Computed values

* OH-covered a-HfO<sub>2</sub> with 6.7 OH nm⁻², reaction O-H* + AlEt3 → O-AlEt2* + C2H6 (first ligand exchange), surface supercell of 1.19 nm²: r2SCAN+rVV10 (remark: one patch of a glass that a learned potential made) product-state bond length of the newly formed Al–O bond 1.82 angstrom
* bare C54-phase TiSi<sub>2</sub>(001), reaction Ru(dmbd)(CO)3 → Ru(dmbd)(CO)2* + CO* (Ru(dmbd)(CO)3 = tricarbonyl(2,3-dimethylbutadiene)ruthenium), 10 Pa gas pressure, 1.57 nm² cell: transition-state theory on rev-vdW-DF2//r2SCAN+rVV10 (remark: this method missed its lab check on sticking probabilities; other bonds change too; the product can fall back, so it assumes a further step that takes 1 s; the slab has a lower form) log10 of the net rate per site in s⁻¹ at 150 °C, for this reaction in the absence of competing ones -0.1, log10 of the net rate per site in s⁻¹ at 250 °C, for this reaction in the absence of competing ones -0.3, log10 of the net rate per site in s⁻¹ at 350 °C, for this reaction in the absence of competing ones -0.4, log10 of the net rate per site in s⁻¹ at 450 °C, for this reaction in the absence of competing ones -0.4
* hydrogenated amorphous silicon carbonitride (SiCN:H) with 39% H (modelled as Si36N22C28H54), reaction Si-H + HBr → Si-Br + H2 of one molecule with one Si-H bond, at one 1.5 Å bond picked as typical, with the attacked Si bonded to 1 H, 1 N and 2 C, and the leaving H to 1 Si: rev-vdW-DF2 on r2SCAN+rVV10 geometries (remark: barely checked against measurements; the glass is a bond-switching model; probably about 0.2 eV too low, to judge by coupled cluster on molecules) energy of the activated complex relative to the free gas and the bare glass 0.55 eV, E<sub>act</sub> with respect to the molecule's most favorable state next to the bond 1.07 eV
* substitutional Ru on Al sites at the RuAl(110)/TiN(111) interface (Ti-terminated TiN), Γ = 1/1.64 nm⁻² (antisite atoms), 13:21 surface-cell registry, azimuthal rotation 11.3°, TiN strained 1.7% and -1.2%: PBEsol (remark: not checked against measurements; an idealized interface, with no sites tried inside the TiN) lowest segregation energy, referenced to a substitutional site in bulk RuAl (negative values favour segregation) -0.73 eV
* Ta(C<sub>2</sub>H<sub>4</sub>)F<sub>4</sub>(ads) → TaF<sub>4</sub>(ads) + C<sub>2</sub>H<sub>4</sub>(ads) on Al<sub>3</sub>Ta(110) with Al termination: harmonic transition-state theory on rev-vdW-DF2 (remark: this method missed its lab check on barriers) decadic logarithm of the forward rate coefficient in s⁻¹ at 200 °C 4.2, decadic logarithm of the forward rate coefficient in s⁻¹ at 300 °C 6.0, decadic logarithm of the forward rate coefficient in s⁻¹ at 400 °C 7.2, log10 of the site-normalized backward rate constant in s⁻¹ at unit coverages, 300 °C 8.3
* Cl adsorbed on clean Ag(111), coverage 13.9 nm⁻², reaction HCl(g) → Cl(surface) + 1/2 H2(g), cell area 0.86 nm²: r2SCAN+rVV10 (remark: this method missed its lab check; a rebuilt layer, which a real surface needn't reach) average reaction energy from zero to this coverage -0.56 eV
* a rearranged form of amorphous Si3N4 with NH2 and NH, after replacing 1.7 NH2 per nm² by Br, 1.16 nm² cell: HSE06//r2SCAN+rVV10 (remark: one patch of a glass that a learned potential made) E<sub>v</sub> of the slab's upper half relative to E<sub>vac</sub> -6.29 eV, E<sub>CBM</sub> − E<sub>vac</sub> for the slab's top half -1.14 eV
* sinoite (Si<sub>2</sub>N<sub>2</sub>O), zinc substitutional on silicon, charge -1, spin 1/2, about C1 symmetry, nucleus: N with 3 Si at 1.72 to 1.73 Å, 2.72 Å from the atom with the most spin: PBEsol on HSE06 geometries ¹⁴N Fermi contact hyperfine constant 0.78 MHz, axial part b of the ¹⁴N hyperfine interaction (A∥ = a<sub>iso</sub> + 2b) 2.81 MHz, ¹⁴N nuclear quadrupole coupling constant -1.73 MHz, ∫(ρ↑ − ρ↓) dV over the atom's Voronoi cell 0.054 electrons
* amorphous TiO<sub>2</sub> film surface with an areal OH density of 4.1/nm², reaction C5H13O2Si* + H2 → C5H14O2Si + H* at a full inhibitor layer of trimethoxy(propyl)silane (bound by Si(nPr)(OMe)3 + H* → SiC5H13O2* + CH4O; 2.0 per nm²), 10 Pa gas pressure, 1.46 nm² cell: transition-state theory on optB88-vdW//r2SCAN+rVV10 (remark: r2SCAN+rVV10 missed its lab check on layers' densities and losses; one patch of a glass that a learned potential made) base-10 logarithm of the unimolecular rate constant from the adsorbed state in s⁻¹ at 250 °C -10.3
* amorphous InGaZnO<sub>4</sub> with a low mass density of 5.53 g cm⁻³, O atom (bonded to 2 In and 2 Zn; 2.93 Å from the defect) at an O vacancy holding one H (charge +1; as H on metal; the missing O was bonded to 2 In and 1 Ga; nearest metals In at 2.1 Å, In at 2.2 Å, Ga at 2.9 Å, Zn at 3.8 Å and Zn at 4.1 Å): r2SCAN (remark: such values missed their lab check; a learned potential made the glass) ¹⁷O quadrupolar coupling constant C_Q -3.07 MHz, quadrupole asymmetry parameter η 0.84
* orthorhombic Cu<sub>4</sub>O<sub>3</sub> (space group Fddd, orthorhombic): optB88-vdW//rev-vdW-DF2 (remark: not checked against measurements; open d shells are described poorly without a U) formation energy per atom -0.65 eV per atom
* hydrogen at an interstitial site near the junction of orthorhombic-phase Hf<sub>0.5</sub>Zr<sub>0.5</sub>O<sub>2</sub>(100) and amorphous SiO<sub>2</sub>, 0.9 Å deep in the amorphous SiO<sub>2</sub> measured from interface #1, number of bonds: 1 to O for charge +1 e, 1 to Si for charge -1 e: HSE06 (remark: one site in one model; a metastable level; the H stays a proton, with its electrons on the stack's own atoms; this method missed its lab check) 0/-1 CTL referenced to the VBM of amorphous SiO<sub>2</sub> 3.10 eV, thermodynamic transition level (0/-1), energy below the conduction band minimum of amorphous SiO<sub>2</sub> 4.37 eV
* diamond cubic Si (space group Fd-3m), B on Si's site next to a vacancy of Si, charge 0, spin 1/2, about Cs symmetry, nucleus: B with 3 Si at 2.03 to 2.04 Å, part of the defect, 4.37 Å from the atom with the most spin: r2SCAN on HSE06 geometries (remark: in a test radical the isotropic part was over 25% off the all-electron value) isotropic component of the boron-11 hyperfine interaction 1.39 MHz, axial part b of the boron-11 hyperfine tensor (where A∥ = a + 2b) 0.86 MHz
* fcc Al, magnesium–vacancy pair moving on the aluminum sublattice, path: the lowest for long-range travel: PBEsol diffusion energy barrier 0.57 eV
* junction between the titanium-terminated (111) face of rock-salt TiN and the (111) face of face-centered cubic iridium, layers listed bottom to top, 13:16 commensurate supercell, up to 0.4% strain, close-packed directions misaligned by 14° between successive crystals: LAK + Landauer transport (remark: the same calculation in r2SCAN missed its lab check on sharp joins of pure metals; an idealized interface) area-normalized resistance 0.877 fΩ m², mean probability of reflection for electrons arriving from the underlying TiN 50.5 %, mean probability of electron backscattering into the upper Ir for incidence from that side 64.6 %, Landauer G/A 0.6564 ×10¹⁵ S/m²
* alpha-Al<sub>2</sub>O<sub>3</sub>, sulfur substitutional on oxygen, M<sub>tot</sub> = 0 μ_B at q = +2, M<sub>tot</sub> = 1 μ_B at q = +1: HISS (remark: one charge is never the lowest (negative U); a lower electronic state was found; one vibration describes it poorly; such barriers missed their lab check, and real ones can be far lower) classical electron capture barrier at charge +2 from the configuration coordinate diagram 2.28 eV, activation barrier for capture of an electron at charge +2, Marcus model 1.04 eV, classical barrier to hole trapping by the defect in charge state +1, from configuration-coordinate curves 0.04 eV, Marcus barrier for hole capture in charge state +1 0.05 eV
* hexagonal Ru (space group P6<sub>3</sub>/mmc, hexagonal), isolated 1.22 nm thick (11-20) slab, at 300 K, for charge transport in the [1-100] direction in a slab of 9 atomic planes: RPBE on rescaled r2SCAN geometries (remark: not checked against measurements; functionals differ widely on its moments) ballistic conductance per width G/W at -0.2 eV relative to the Fermi level 10.8 G₀/nm, ballistic conductance per width G/W at -0.1 eV relative to the Fermi level 11.2 G₀/nm, ballistic conductance per width G/W at +0.1 eV relative to the Fermi level 12.6 G₀/nm, ballistic conductance per width G/W at +0.2 eV relative to the Fermi level 13.8 G₀/nm
* bare W(110) slab, reaction Hf(MeCp)2Me(OMe) → C14H19HfO* + H* (by C-H scission; Hf(MeCp)2Me(OMe) = methoxo(methyl)bis(methylcyclopentadienyl)hafnium) at a full inhibitor layer of (dimethylamino)trimethylsilane (bound by SiMe3(NMe2) → SiC5H14N* + ½ H2; 2.0 per nm²), 10 Pa gas pressure, 1.48 nm² cell: transition-state theory on rev-vdW-DF2//r2SCAN+rVV10 (remark: not checked against measurements; assumes that the H is carried off; from a constrained structure, not a true saddle; the inhibitors move aside, over an unknown barrier; the top may be a constrained point on the way into the layer; with estimated vibrations) log10 of the net rate per site in s⁻¹ at 150 °C, for this reaction in the absence of competing ones -8.2, log10 of the net rate per site in s⁻¹ at 250 °C, for this reaction in the absence of competing ones -7.6, log10 of the net rate per site in s⁻¹ at 350 °C, for this reaction in the absence of competing ones -7.1
* gaseous Pd(PF3), name: (trifluorophosphine)palladium: ωB97X-D3(BJ) zero-point energy 0.277 eV, lowest normal-mode frequency (harmonic) 156 cm^-1, highest harmonic frequency 898 cm^-1
* free-standing (001) slab of polar orthorhombic (Pca21) Hf<sub>0.5</sub>Zr<sub>0.5</sub>O<sub>2</sub> with 6 cation layers, alternating hafnium and zirconium planes, polar direction c, 1 by 2 cell of area 53 Å² in which the positive face gains 1 F⁻ and the negative face has 1 O replaced by F: r2SCAN+rVV10 (remark: not checked against measurements) layer-resolved ECoN, cation layer 1 from the positive (P+) polar surface 5.2, layer-resolved ECoN, cation layer 2 from the positive (P+) polar surface 6.7, layer-resolved ECoN, cation layer 3 from the positive (P+) polar surface 6.4, layer-resolved ECoN, cation layer 4 from the positive (P+) polar surface 6.6, layer-resolved ECoN, cation layer 5 from the positive (P+) polar surface 6.6, layer-resolved ECoN, cation layer 6 from the positive (P+) polar surface 5.2
* dissociation of SiI<sub>2</sub> into SiI and I in the gas phase: PBE0-D3(BJ)//ωB97X-D3(BJ) (remark: not checked against measurements) dissociation energy at 0 K 2.88 eV
* amorphous SiO<sub>2</sub> film surface with an areal OH density of 4.1/nm², reaction [C6H4N3]* + Hf(NMe2)4 → NMe2* + [C6H4N3]Hf(NMe2)3 (Hf(NMe2)4 = tetrakis(dimethylamido)hafnium) at a full inhibitor layer of benzotriazole (bound by benzotriazole + OH* → C6H4N3* + H2O; 2.1 per nm²), supercell area of 1.45 nm²: rev-vdW-DF2//r2SCAN+rVV10 (remark: not checked against measurements; one patch of a glass that a learned potential made; the slab has a lower form) energy change of reaction from isolated reactants to adsorbed products -1.50 eV, reaction energy from the separated reactants to the separated products -0.44 eV
* gaseous ScCl2(NHMe), name: dichloro(methylamido)scandium: ωB97X-D3(BJ) zero-point energy 1.532 eV
* Ge (space group Fd-3m, cubic), ordered alloy formed by replacing 1 out of every 8 Ge atoms with Si, charge-neutral Ge<sub>7</sub>Si cell with P-43m symmetry, sheared on the (111) plane in the [11-2] direction, remaining stresses relaxed to zero: r2SCAN normal strain ε<sub>n</sub> across the shear plane at γ = 21% 0.4 %, normal strain ε<sub>n</sub> across the shear plane at γ = 24.5% 0.3 %, normal strain ε<sub>n</sub> across the shear plane at γ = 28% 0.1 %, normal strain ε<sub>n</sub> across the shear plane at γ = 29.8% 0.1 %, normal strain ε<sub>n</sub> across the shear plane at γ = 31.5% 0.0 %, normal strain ε<sub>n</sub> across the shear plane at γ = 33.2% -0.1 %
* O adsorbed on clean Cu(111), coverage 27.3 nm⁻², cell area 0.66 nm²: r2SCAN+rVV10 (remark: a rebuilt layer, which a real surface needn't reach) average Bader atomic charge before the modification, for lifted surface Cu bonded to 2 of the added O -0.01 e, mean net Bader charge after modification, lifted surface Cu atoms bonded to 2 added O atoms 0.64 e, initial (pre-modification) average length of the surviving Cu–Cu back bonds of a lifted surface Cu that gains 2 O from the added atoms 2.514 angstrom, mean interatomic distance r(Cu–Cu) in the intact back bonds once the surface is modified, for a lifted surface Cu with 2 added O attached 2.787 angstrom
* HfCl<sub>4</sub> adsorbed on the clean TiN(100) surface, molecular adsorption, coverage 0.86 nm⁻²: r2SCAN+rVV10 Bader net charge on the adsorbed molecule or its fragments -0.60 e, work function change upon adsorption 0.90 eV
* gaseous Zr(NH2)⁻, triplet, anion of: amidozirconium: ωB97M-V//ωB97X-D3(BJ) (remark: the singlet is spin-contaminated, so the true gap is probably about twice this) S–T gap E<sub>singlet</sub> − E<sub>triplet</sub> (without ZPVE) 0.27 eV
* SiF<sub>4</sub> adsorbed on the clean InP(110) surface, molecular adsorption, coverage 0.68 nm⁻²: r2SCAN+rVV10 Bader net charge on the adsorbed molecule or its fragments -0.08 e, adsorption-induced change in vacuum level, ΔE<sub>vac</sub> -0.07 eV
* amorphous indium zinc oxide (1:3 In:Zn) with one O replaced by F, on a fourfold-coordinated O site with Zn (1.98, 2.03, 2.04 Å) and In (2.06 Å) neighbors in the pristine host: r2SCAN (remark: a learned potential made the glass; not checked against measurements; one site in one model) ΔE for filling V_O with ½F<sub>2</sub> (q = 0 → +1, E<sub>F</sub> = E<sub>CBM</sub>, negative if favorable) -4.94 eV, ΔE for filling V_O with ½F<sub>2</sub> (q = +2 → +1, E<sub>F</sub> = E<sub>CBM</sub>, negative if favorable) -3.90 eV
* Gd-doped polar orthorhombic ZrO<sub>2</sub> (Pca2₁) with Gd on 6.25% of cation sites and charge-compensating vacancies on 1.56% of O sites, film orientation (001), biaxial strain -2%, one Zr<sub>30</sub>Gd<sub>2</sub>O<sub>63</sub> SQS, switching path: uniform, via Pbcm, oxygen through the cation planes: r2SCAN+rVV10 average displacement of the anions with respect to the cations 0.744 angstrom, path-averaged Z* per anion -1.95 e
* HI adsorbed on Mo/N-terminated β-Mo2N(001): detailed balance with unit sticking on optB88-vdW//rev-vdW-DF2 (remark: the same calculation in rev-vdW-DF2 missed its lab check on binding energies) log10 k<sub>des</sub> (s⁻¹) at 200 °C 6.4, log10 k<sub>des</sub> (s⁻¹) at 300 °C 7.8, log10 k<sub>des</sub> (s⁻¹) at 400 °C 8.8
* one K atom on suspended graphene with a hexa-vacancy comprising one hexagonal ring, at the saddle point for penetration through the sheet: r2SCAN+rVV10 absolute out-of-plane displacement from the sheet mid-plane 0.00 angstrom, electrons lost by K according to Bader charge analysis 0.82 e, K magnetic moment (Hirshfeld) 0.03 Bohr magnetons, total spin moment of the cell 1 Bohr magnetons, closest K–C distance 2.80 angstrom, structural deformation energy of the sheet 0.19 eV